Simulation summary

crystal, system, functional, remark, vertical distance from the center of mass (COM) to the sheet's midplane [angstrom], in-plane c.m. offset from the middle of the defect [angstrom], Bader charge of the molecule's atoms together [e], shortest interatomic distance between the molecule's hydrogen and the sheet's carbon [angstrom], shortest interatomic distance between the molecule's fluorine and the sheet's carbon [angstrom], F-H distance between the molecule's formerly bonded atoms [Å]
one HF molecule on free-standing graphene with a six-atom hole (one ring), dissociated and chemisorbed, r2SCAN+rVV10, "one such state, which may not be the lowest", 0.32, 1.54, -0.56, 1.07, 1.35, 1.916